Task: estimate the DFT-PBEsol result for a single Cu adatom at an A-type step on Cu(111) with Si in every other edge site (remark: the added element's arrangement is assumed).
Answer: adatom energy at the step bottom relative to the terrace -0.765 eV

Task: estimate the r2SCAN+rVV10 result for a single Rh adatom at an Ru-substituted B-type step of Rh(111), with every second edge atom replaced by Ru (remark: the slab's magnetism may be an artefact; the added element's arrangement is assumed).
Answer: adatom energy at the step bottom relative to the terrace -1.067 eV